Calculations on Al<sub>8</sub>Co<sub>2</sub>Pr (Pbam) with DFT-r2SCAN yield a ρ of 4.45 g/cm3, an energy relative to the most stable decomposition products of -5 meV per atom and a DOS at the Fermi level of 0.36 per eV per atom. Calculations on Ni$_{2}$PdF$_{6}$ (P4$_{2}$/mnm) with r2SCAN+U yield a max. AM spin splitting of 0.21 eV, an average altermagnetic (AM) splitting of opposite-spin bands of 0.049 eV and an altermagnetic (AM) stabilisation energy ΔE = min(E$_{non}$-AM) − min(E$_{AM}$) of 4.3 meV per magnetic atom. With r2SCAN+rVV10, we obtain for Sc$_{4}$Zr$_{5}$S$_{9}$ (P$\bar{6}$m2) a ρ of 4.84 g/cm3, an energy relative to the most stable decomposition products of 19 meV per atom and a DOS at the Fermi level of 0.24 per eV per atom. With r2SCAN+U, we obtain for GaAl$_{3}$O$_{6}$ (P321) a formation energy of -3.02 eV atom⁻¹. Calculations on V$_{2}$SiO$_{4}$(101) surface (Fddd) with DFT-r2SCAN yield a surface energy of 0.87 J m-2. Calculations on Ti$_{3}$SiO$_{8}$ (C2/c) with r2SCAN+U yield a calculated lowest direct bandgap of 3.20 eV. With DFT-r2SCAN, we obtain for Zn$_{3}$MnVN$_{4}$ (P1) a volume of 11.6 Å³ per atom. With r2SCAN+rVV10, we obtain for La$_{2}$NiSnS$_{6}$ (Pmc2$_{1}$) a volume of 21.3 Å³ per atom. Calculations on La$_{13}$Gd$_{3}$O$_{23}$(11$\bar{2}$0) surface (P3m1) with DFT-r2SCAN yield a surface energy of 1.11 J m-2. With the free ion's multiplets, we obtain for CsEuMgF$_{6}$ (Imma) a free-ion μ$_{eff}$ of the f ion at room temperature of 3.1 μ_B. Calculations on Fe$_{9}$Sn (C2/m) with DFT-r2SCAN yield a volume of 12.6 Å³ per atom. Calculations on Ba$_{2}$Sr$_{3}$O$_{5}$ (R$\bar{3}$m) with DFT-r2SCAN yield a ρ of 5.47 g/cm3, an energy relative to the most stable decomposition products of 76 meV per atom and a crystal binding energy relative to isolated atoms of 5.18 eV atom⁻¹. With r2SCAN+U, we obtain for Au$_{2}$ZrTiO$_{5}$ (P$\bar{1}$) a calculated lowest direct bandgap of 1.50 eV. Calculations on CaMgFeTe$_{3}$ (Cm) with DFT-r2SCAN yield a ρ of 4.49 g/cm3, an energy relative to the most stable decomposition products of 46 meV per atom, a crystal binding energy relative to isolated atoms of 3.54 eV atom⁻¹ and a DOS at the Fermi level of 0.06 per eV per atom. Calculations on CrTiO$_{4}$ (Cmmm) (u: 8.0, double counting: following, bands: r2scan, kelvin: 600) with r2SCAN+DMFT at 600 K with U = 8 eV yield a magnetic-ion contribution to the states at the poorer edge of the DMFT gap (0 if there is no gap or a wide band sets it) of 0.00 %. With DFT-r2SCAN, we obtain for MnHf$_{2}$TaN$_{5}$ (C2/m) a calculated band gap E$_{g}$ of 0.00 eV. With DFT-r2SCAN, we obtain for Sn3BN5 (Pnma) a formation energy of -0.11 eV atom⁻¹. With DFT-r2SCAN, we obtain for Zr3Mo2Co2Si2 (R-3m) a formation energy of -0.34 eV atom⁻¹. Calculations on wurtzite indium bismuthide with DFT-r2SCAN yield a formation energy of -0.07 eV atom⁻¹. With HSE06+D3, we obtain for MgMoF$_{8}$ (P2/c) a volume of 13.5 Å³ per atom. With DFT-HSE06, we obtain for Li5AsO (C2/c) a calculated lowest direct bandgap of 2.12 eV and a calculated E$_{g}$^SOC of 2.08 eV. Calculations on Cd$_{3}$CoCr$_{8}$S$_{16}$ (P6$_{3}$mc) with DFT-r2SCAN yield a formation energy of -0.98 eV atom⁻¹. Calculations on Y$_{2}$SbO$_{5}$ (P$\bar{1}$) with r2SCAN+rVV10 yield a formation energy of -3.09 eV atom⁻¹. Calculations on MgZn$_{3}$Al$_{4}$O$_{10}$ (Pmc2$_{1}$) (spin-restricted) with DFT-r2SCAN yield a formation energy of -2.71 eV atom⁻¹.